DFT results

Ba2MgPt2Sn3 (Cm) | r²SCAN | Ba 5p orbital occupancy per atom 6.0 | occupied Ba 5p band centre relative to E_F -13.97 eV | Pt 5d orbital occupancy per atom 9.2 | occupied Pt 5d band centre relative to E_F -3.36 eV | Sn 5s orbital occupancy per atom 1.6 | occupied Sn 5s band centre relative to E_F -7.33 eV
Mo₅MnRh₆ (Cmmm, #65) | r²SCAN | Mn-site V_zz 1.22 ×10²¹ V/m² | Mn quadrupolar asymmetry parameter η_Q 0.50 | modulus of the manganese nuclear quadrupole coupling e²Qq/h 9.71 MHz | highest nuclear quadrupole resonance frequency of manganese 2.79 MHz
CaFe₁₂B₆ (R-3m, #166) | r²SCAN | net magnetic moment μ 1.40 μ_B/atom
ThSe₂I₂ (C2/m, #12) | r2SCAN+rVV10 | shortest Se–Se bond length 2.36 Å | nearest-neighbour bond length d(Th–Se) 2.97 Å | nearest-neighbour bond length d(Th–I) 3.16 Å
BaRhIn3 (Cmmm) | r²SCAN | reflectance (λ = 450 nm) 47 % | reflectance (λ = 550 nm) 48 % | reflectance (λ = 633 nm) 53 % | reflectance (λ = 650 nm) 54 %
KMo2O2Cl7 (C2/c) | r2SCAN+U+rVV10 | elastic constant C46 -1.0 GPa
La3YAl8 (P3m1) | r²SCAN | wavelength of the reflectance dip 740 nm | reflectance at the dip 59 %
Ta3Nb4Ni6 (R-3m) | r²SCAN | worst-axis ρ_0λ 16.1 ×10⁻¹⁶ Ω m²